## CaPtAuSb2 (P21/m)
r²SCAN results
field gradient Vzz (Au): 3.03 ×10²¹ V/m²
field gradient's asymmetry (Au): 0.26
quadrupole coupling size (Au): 40.1 MHz
highest NQR line (Au): 20.3 MHz

## AuInGa3 (P21/m)
r²SCAN results
field gradient Vzz (Au): 7.94 ×10²¹ V/m²
field gradient's asymmetry (Au): 0.07
quadrupole coupling size (Au): 105 MHz
highest NQR line (Au): 52.5 MHz

## Cs2HgCl2F2 (I4/mmm, no. 139)
r²SCAN+rVV10 results
field gradient Vzz (Hg): -22.4 ×10²¹ V/m²
field gradient's asymmetry (Hg): 0.00

## Hf2RhAu (P4/mmm, no. 123)
r²SCAN results
field gradient Vzz (Hf): 0.88 ×10²¹ V/m²
quadrupole coupling size (Hf): 71.8 MHz
highest NQR line (Hf): 15.4 MHz
field gradient Vzz (Rh): -0.42 ×10²¹ V/m²

## Y2IrIn (P4/mmm)
r²SCAN results
field gradient Vzz (Ir): 8.11 ×10²¹ V/m²
field gradient's asymmetry (Ir): 0.00
quadrupole coupling size (Ir): 160 MHz
highest NQR line (Ir): 80.0 MHz

## Co2RhIr2 (Cmmm, no. 65)
r²SCAN results
field gradient Vzz (Ir): -6.87 ×10²¹ V/m²
field gradient's asymmetry (Ir): 0.69
quadrupole coupling size (Ir): 136 MHz
highest NQR line (Ir): 73.0 MHz

## YCu3Au2 (P6/mmm, no. 191)
r²SCAN results
field gradient Vzz (Au): -14.2 ×10²¹ V/m²
field gradient's asymmetry (Au): 0.00
quadrupole coupling size (Au): 187 MHz
highest NQR line (Au): 93.6 MHz

## Ti4AuInN2 (P-6m2, no. 187)
r²SCAN results
field gradient Vzz (Au): -38.1 ×10²¹ V/m²
field gradient's asymmetry (Au): 0.00
quadrupole coupling size (Au): 504 MHz
highest NQR line (Au): 252 MHz

## NbVNi14 (P4/mmm, no. 123)
r²SCAN results
field gradient Vzz (Nb): 0.52 ×10²¹ V/m²
field gradient's asymmetry (Nb): 0.31
quadrupole coupling size (Nb): 4.00 MHz
highest NQR line (Nb): 0.661 MHz
field gradient Vzz (V): -0.16 ×10²¹ V/m²
field gradient's asymmetry (V): 0.80

## ZrTiCo2Ir2Zn2 (P-4m2)
r²SCAN results
field gradient Vzz (Ir): 3.36 ×10²¹ V/m²
field gradient's asymmetry (Ir): 0.68
quadrupole coupling size (Ir): 66.3 MHz
highest NQR line (Ir): 35.6 MHz

## Y2AuGe2 (C2/m, no. 12)
r²SCAN results
field gradient Vzz (Au): 12.2 ×10²¹ V/m²
field gradient's asymmetry (Au): 0.20
quadrupole coupling size (Au): 161 MHz
highest NQR line (Au): 81.2 MHz

## Pd3Pt2 (I4/mmm, no. 139)
r²SCAN results
field gradient Vzz (Pt): -0.67 ×10²¹ V/m²
field gradient's asymmetry (Pt): 0.00

## Y2Ir2Ge (C2/c, no. 15)
r²SCAN results
field gradient Vzz (Ir): -30.8 ×10²¹ V/m²
field gradient's asymmetry (Ir): 0.89
quadrupole coupling size (Ir): 608 MHz
highest NQR line (Ir): 342 MHz

## OsBe3 (I4/mmm, no. 139)
r²SCAN results
field gradient Vzz (Os): -53.7 ×10²¹ V/m²
field gradient's asymmetry (Os): 0.00
quadrupole coupling size (Os): 1117 MHz
highest NQR line (Os): 559 MHz

## KNiIrBr6 (P312)
r²SCAN+U+rVV10 results
field gradient Vzz (Ir): 2.11 ×10²¹ V/m²
field gradient's asymmetry (Ir): 0.00
quadrupole coupling size (Ir): 41.6 MHz
highest NQR line (Ir): 20.8 MHz

## CaYRh (I4mm, no. 107)
r²SCAN+rVV10 results
field gradient Vzz (Y): 0.73 ×10²¹ V/m²
field gradient's asymmetry (Y): 0.00